Simulation summary

When BaMg6Ag4 (P-6m2) (+4.5% shear strain between [11-20] and [0001]) is calculated with r2SCAN meta-GGA, the avg. NN distance r_NN is 2.869 Å, the minimum distance from Ag to its nearest neighbors is 2.737 Å and the longest Ag–neighbour distance in the first coordination sphere is 2.957 Å.
We ran MACE-MPA-0 (machine-learned potential) on Ni2PtCu4Al3 (P3m1, no. 156) and found that its minimum optical phonon frequency ω_min at the Γ point (imaginary modes negative) is 66.82 cm⁻¹.
We ran r2SCAN meta-GGA on MgCN2 (R-3m) (-3% uniaxial strain along [0001]) and found that its volume per atom is 10.7 Å^3/atom.
We ran HISS on Sn3Ga (Pm-3m, no. 221) (lattice fixed to that of Cu3Ga) (remark: doubtful) and found that its avg. Fermi velocity v_F is 15.81 10⁵ m/s.
We ran vdW-DF2 on Mg6ZnAl (Amm2, no. 38) (remark: doubtful: it includes the strain energy of another functional's geometry) and found that its energy per atom referenced to the P4/mmm atomic arrangement is 0.128 meV atom⁻¹.
We ran DFT-LDA on TiInCl6 (R-3, no. 148) and found that its minimum optical phonon frequency ω_min at the Γ point (imaginary modes negative) is 83.44 cm⁻¹.
We ran EAM (force field) on Zr3Co2Cu (P4/mmm, no. 123) and found that its minimum optical phonon frequency ω_min at the Γ point (imaginary modes negative) is 102.6 cm⁻¹.
When Cs2MnF5 (P4/mmm, no. 123) ((001) in-plane biaxial strain of +1.5%) is calculated with B1WC (remark: not the ground state), the net magnetic moment μ is 0.50 μB per atom.
We ran PET-MAD-S 1.6 (machine-learned potential) on B1 gallium(III) antimonide and found that its G_H is 22.44 GPa, its Young's modulus E in the Hill approximation is 59.22 GPa, its elastic constant C11 is 135.2 GPa, its elastic constant C12 is 14.60 GPa, its elastic constant C44 is 9.88 GPa and its Poisson's ratio (Voigt–Reuss–Hill average) is 0.320. Experimentally, GaSb (sphalerite, F-43m) has a Poisson's ratio of 0.3. Experimentally, GaSb (zincblende, F-43m) has a shear modulus of 35.4 GPa (isotropic polycrystal average) and a Young's modulus of 88 GPa (isotropic polycrystal average).
We ran PET-OMAD-S (machine-learned potential) on Au2InBi2 (P63/mmc, no. 194) and found that its volume per atom is 25.8 Å^3/atom.
We ran TPSS on BaRhTeO6 (P312) and found that its net magnetic moment μ is 0.11 μB per atom.
We ran HSE06 hybrid DFT on AlCoNi2C (P4/mmm) and found that its volume per atom is 10.4 Å^3/atom.
When Ge2CdBr6 (P-31m) is calculated with rev-vdW-DF2, the volume per atom is 29.4 Å^3/atom.
We ran DFT-LDA on ZnMoN2 (P-6m2) and found that its DOS within ~0.4 eV of E_F is 0.375 states/eV per atom.
When InAu2Sb (P4/mmm, no. 123) is calculated with PET-OMAD-S (machine-learned potential), the volume per atom is 22.5 Å^3/atom.
We ran DFT (PBEsol) on In2AlP3 (Cm, no. 8) and found that its directionally averaged hole effective mass (harmonic mean) is 0.278 m₀.
When KCaHgSb (P-43m) is calculated with DFT (PBEsol), the formation enthalpy is -0.64 eV per atom.
When rhombohedral LaAlO3 (R-3c) is calculated with DD-PBE0, the calculated smallest direct gap is 5.920 eV. In the lab, LaAlO3 (R-3c) shows a band gap of 5.6 eV (perovskite).
We ran PET-MAD-S 1.6 (machine-learned potential) on Hf8Zn (I4/mmm, no. 139) (pressurized to 3 GPa) and found that its volume per atom is 20.6 Å^3/atom.
We ran r2SCAN meta-GGA on Sc2Ir3PdSi4 (P-4m2, no. 115) and found that its elastic constant C33 is 291.0 GPa, its elastic constant C44 is 55.47 GPa, its Poisson's ratio (Voigt–Reuss–Hill average) is 0.362, its aggregate compressional wave velocity V_P is 5.331 km s⁻¹, its transverse sound velocity v_t of the polycrystalline aggregate is 2.481 km s⁻¹ and its Debye temperature derived from elastic moduli is 330.9 K.
When C2Cl4N3P (Cmcm, no. 63) (pressurized to 2 GPa) is calculated with DD-PBE0, the calculated smallest direct gap is 5.978 eV.
We ran WC on CsGaSe2 (C2/c, no. 15) and found that its calculated smallest direct gap is 2.429 eV.
When Ti3Sn (Pm-3m, no. 221) ((001) in-plane biaxial strain of -0.8%) is calculated with SevenNet-0 (machine-learned potential), the strain energy is 0.503 meV atom⁻¹ and the average in-plane stress (tensile positive) is -0.563 GPa.
We ran MACE-MPA-0 (machine-learned potential) on Nd2MnReSn2 (P-4m2, no. 115) and found that its volume per atom is 24.4 Å^3/atom.